r²SCAN predicts that the (100) surface of Au2AgIn [I-4m2] (8.2 Å film) (remark: doubtful) has a density of states within about 0.2 eV of the Fermi level of 0.353 states/eV per atom.
r²SCAN gives the H<sub>i</sub><sup>0</sup> defect in ScCoSn<sub>4</sub> intermetallic [Fmmm] (24-atom simulation cell) a largest shift of a host atom of 0.327 Å.
r²SCAN+SOC predicts that the Cs<sub>2</sub>GeBr<sub>6</sub> (111) surface [Fm-3m] (12.3 Å thick) (remark: doubtful: it includes the strain energy of another functional's geometry) has a surface energy of 0.08 J/m2.
HSE predicts that ScGe<sub>3</sub> (scandium germanide) [P6<sub>3</sub>/mmc] (remark: doubtful: it includes the strain energy of another functional's geometry) has an energy of formation of -0.22 eV/atom.
HSE predicts that Ba<sub>2</sub>Sr<sub>2</sub>HfTiS<sub>8</sub> [Amm2] has an energy of formation of -1.98 eV/atom.
SevenNet-0 (machine-learned potential) gives HfTiO4 [P2/c] (remark: doubtful: the cells may differ in a second way, such as a distortion that only some of them made, so their differences needn't come from the stated change) a volume of 11.4 Å³/atom.
GGA-PBEsol predicts that In2Cu2Sn [C2/c] has an energy of formation of 0.03 eV/atom.
r²SCANh gives Cd4Sn2Se3S5 [Pm] a computed band gap of 2.44 eV.
r²SCAN gives beta-Ba<sub>2</sub>TiO<sub>4</sub> a computed widest gap near the Fermi level of 4.796 eV and a computed gap between filled and empty levels of 4.796 eV.
GGA-PBEsol predicts that the (10-10) surface of BaCoO2 [P3121] (11.5 Å film) has a surface energy of 0.77 J/m2.
r²SCAN predicts that the (010) surface of Cs6AlSb3 [P21/m] (6.4 Å film) has an electron affinity of 1.24 eV.
HSE12s gives a (10-10) slab of LaScNi<sub>2</sub>Ga<sub>2</sub> intermetallic [P-3m1] (14.7 Å thick) (remark: doubtful: it includes the strain energy of another functional's geometry) a surface energy of 1.37 J/m2.
GGA-PBEsol predicts that the Fe<sub>Sn</sub> defect in IrSn intermetallic [P-3m1] (1/18 substitution) (remark: doubtful) has a net spin moment of the cell of 4.053 μB.
r²SCAN+rVV10 gives the Fe<sub>Hf</sub><sup>0</sup> defect in HfFeCo<sub>4</sub> intermetallic [F-43m] (24-atom cell, chemical potentials of the pure elements) a defect formation energy of 1.60 eV.
MACE-MPA-0 (machine-learned potential) predicts that YLuSc<sub>2</sub>Ta<sub>4</sub>O<sub>16</sub> [C2] has a shear modulus (Hill average) of 60.54 GPa, a Young's modulus (Hill average) of 161.2 GPa, a highest zone-centre vibration of the computed cell of 795.2 cm⁻¹, an energy of mixing from LuScTa2O8 and YScTa2O8 in the C2 structure of 0.582 meV/atom, a Poisson's ratio (Hill average) of 0.331 and a longitudinal speed of sound in a polycrystal of 5.548 km/s.
GGA-PBEsol predicts that Ru<sub>5</sub>Pt<sub>3</sub>Al<sub>8</sub> intermetallic [Pm-3m] has a shear modulus (Hill average) of 122.5 GPa, a Young's modulus (Hill average) of 310.0 GPa, an elastic constant C11 of 376.6 GPa, an elastic constant C12 of 142.2 GPa, an elastic constant C44 of 126.1 GPa and an energy of mixing from RuAl and PtAl in the Pm-3m structure of -129.6 meV/atom.